PET-OMat-S (machine-learned potential) run on La2Mn2CGe2 in C2/m, neutral Ge vacancy, 28-atom cell, from the pure elements finished: E_form = 2.90 eV
PET-OMat-S (machine-learned potential) run on LaNiAgSi2 in P4/nmm, neutral La vacancy, 30-atom cell, from the pure elements finished: E_form = 4.51 eV
PET-OMAD-S (machine-learned potential) run on BaAlGe in P63/mmc, neutral Ge-on-Al antisite, 48-atom cell, from the pure elements finished: E_form = -0.16 eV
rVV10 run on Ca2HgBr6 in C2/m, neutral native Hg interstitial, 27-atom cell, from the pure elements finished: E_form = 0.97 eV